MnCo₄Al₅ [P4/mmm] by r²SCAN (remark: doubtful) -> DOS near EF (about ±0.2 eV) 0.337 states/eV per atom, spin polarization near EF 5.88 %, GH 105.7 GPa, Hill-averaged Young's modulus 257.4 GPa, elastic stiffness constant C11 230.0 GPa, elastic stiffness constant C12 111.7 GPa
Hf₂Te₃ [R3̄] by r²SCAN+SOC -> DOS near EF (about ±0.2 eV) 0.409 states/eV per atom